| Compound | System | Functional | Charge of the central germanium atom in the Hirshfeld scheme [e] | Hirshfeld atomic charge of the terminal H on the Ge centre [e] | Hirshfeld charge on the germyl ligand [e] | Hirshfeld spin population on the central Ge atom | Hirshfeld spin population of the monatomic H ligand on the central Ge | Hirshfeld spin population on the germyl ligand |
|---|---|---|---|---|---|---|---|---|
| gaseous GeH(GeH3)⁺ | doublet, cation of: (germyl)hydridogermanium | ωB97X-D3(BJ) | 0.61 | 0.01 | 0.38 | 0.72 | 0.06 | 0.23 |